DFT results

[GGA-PBEsol] CdHgZn2S4 in P-42m, +1.8% shear strain between [110] and [001]: energy relative to the unstrained cell = 0.747 meV/atom, shear stress = 0.606 GPa